First-principles data

Calculations on Ca3Fe2PbO9 in P-3m1, No. 164 (on the lattice of Ba3Fe2PbO9) with r²SCAN yield a minimum optical phonon frequency ω_min at the Γ point (imaginary modes negative) of -168.8 cm-1.
With HSE06, we obtain for HfPtPd2 in I4/mmm, No. 139 a minimum optical phonon frequency ω_min at the Γ point (imaginary modes negative) of 111.8 cm-1.
With PET-MAD-S 1.6 (machine-learned potential), we obtain for Ti4RuAlN2 in P-6m2, No. 187 a minimum optical phonon frequency ω_min at the Γ point (imaginary modes negative) of 81.89 cm-1.
With r²SCAN, we obtain for ordered In0.5Ga0.5As0.25Sb0.25P0.5 in Pm, No. 6 (at 0.5 GPa) a minimum optical phonon frequency ω_min at the Γ point (imaginary modes negative) of 47.63 cm-1.
With PBEsol, we obtain for NaInSnF6 in P312, No. 149 (+1% biaxial strain in the (0001) plane) a minimum optical phonon frequency ω_min at the Γ point (imaginary modes negative) of 51.02 cm-1.
With PBEsol, we obtain for Hf4RhZn in P4/mmm (+3% biaxial strain in the (001) plane) a minimum optical phonon frequency ω_min at the Γ point (imaginary modes negative) of 57.18 cm-1.
Calculations on Mg2AlNbO6 in R3, No. 146 with MACE-MPA-0 (machine-learned potential) yield a minimum optical phonon frequency ω_min at the Γ point (imaginary modes negative) of 202.5 cm-1.
Calculations on ordered CdS0.75Se0.125Te0.125 in R3m, No. 160 (+2% uniaxial strain along [0001]) with PET-OMAD-S (machine-learned potential) yield a minimum optical phonon frequency ω_min at the Γ point (imaginary modes negative) of 18.05 cm-1.
Calculations on Ta3NbCo4Ge4 in P-43m (+0.5% uniaxial strain along [110]) with HSE06 yield a minimum optical phonon frequency ω_min at the Γ point (imaginary modes negative) of 119.4 cm-1.
With SevenNet-l3i5 (machine-learned potential), we obtain for Mg4Al in Immm, No. 71 a minimum optical phonon frequency ω_min at the Γ point (imaginary modes negative) of 80.53 cm-1.
Calculations on RbCdYBr5Cl in P1 (-1% uniaxial strain along [001]) with PBEsol yield a minimum optical phonon frequency ω_min at the Γ point (imaginary modes negative) of 28.60 cm-1, a mean high-frequency relative permittivity of 3.133 and a n∞ (orientational average) of 1.770.
Calculations on beta1-Cu3Al in Fm-3m with AM05 yield a minimum optical phonon frequency ω_min at the Γ point (imaginary modes negative) of 163.7 cm-1.